Q: What does GW (G0W0 from r²SCAN) give for SbAlCl₆ (C2/m)?
A: The computed band gap is 6.09 eV.

Q: What does r²SCAN give for Hg5Al2 (I4/mmm) (at 2.5 GPa)?
A: The computed band gap is 0.00 eV.

Task: estimate the r²SCAN result for Hg₂MgO₃ (Cmc2₁) (remark: doubtful: so small a gap may close between the k-points).
Answer: computed band gap 0.05 eV

Q: What does PBEsol give for Tl2PBi (I-42d) (+1.5% shear strain between [001] and [110])?
A: The computed band gap is 0.00 eV.

Task: estimate the r²SCAN+D3(BJ) result for Ca₂CdO₃ (Immm).
Answer: computed band gap 2.78 eV

Task: estimate the PBEsol result for Co₂PtCu₂ (R-3m).
Answer: computed band gap 0.00 eV

Task: estimate the HSE06 result for ZnPbO₃ (R32) (R32 order with 71% unlike pairs).
Answer: computed band gap 1.31 eV

Task: estimate the DD-PBE0 result for C₂H₃AgClN (P2₁/m).
Answer: computed band gap 5.49 eV

Task: estimate the HSE06 result for CdHg₃Te₄ (I-42m) (+1% biaxial strain in the (100) plane).
Answer: computed band gap 0.22 eV

Task: estimate the PBEsol result for strontium zirconate (SrZrO₃) (Pnma) (+2.4% uniaxial strain along [100]).
Answer: computed band gap 3.71 eV

Q: What does LDA give for MgPd2Zn (Fm-3m)?
A: The computed band gap is 0.00 eV.

Q: What does LDA give for IrAg₇ (Fm-3m) (at 6 GPa)?
A: The computed band gap is 0.00 eV.

Q: What does PBEsol give for In₂NiAu₃Sn₃ (P3m1)?
A: The computed band gap is 0.00 eV.

Q: What does rMS-RPBEl give for InAl₃As₂Bi₂ (P3m1) (on the lattice of InAl3As2Sb2)?
A: The computed band gap is 0.00 eV.

Task: estimate the PBEsol+D3(BJ)+SOC result for cerium nitride (CeN) (Fm-3m) (+1% biaxial strain in the (111) plane, other dimensions held).
Answer: computed band gap 0.00 eV
In experiments on unstrained CeN (Fm-3m), the band gap is 0 eV (a metal, no gap).

Task: estimate the OFR2 result for rutile-type tungsten dioxide (+0.5% biaxial strain in the (100) plane).
Answer: computed band gap 0.00 eV